Q: What does r²SCAN give for monoclinic BaSr2Zn2 (C2/m, #12)?
A: The mean Bader basin volume (Ba) is 40.6 Å³, the mean Bader basin volume (Sr) is 37.2 Å³ and the mean Bader basin volume (Zn) is 39.3 Å³.

Q: What does r²SCAN give for hexagonal Zr5AgBi3 (P6_3/mcm, #193)?
A: The mean Bader basin volume (Zr) is 17.5 Å³, the mean Bader basin volume (Ag) is 22.6 Å³ and the mean Bader basin volume (Bi) is 31.0 Å³.